With r²SCAN, we obtain for T2-phase Ta5GeB2 a G-modulus of 168 GPa and an E of 412 GPa.
With r²SCAN+U, we obtain for SnVO(PO4) [P-1] a G-modulus of 45 GPa and an E of 113 GPa.